Calculated properties

trigonal CrCdO6I in P312; DFT-PBEsol (remark: not the ground state; without LO-TO splitting); highest Γ-point phonon frequency 643 cm^-1
monoclinic LaPbO2Cl in P21/m; SevenNet-0+D3(BJ) (machine-learned potential) (remark: without LO-TO splitting); highest Γ-point phonon frequency 443 cm^-1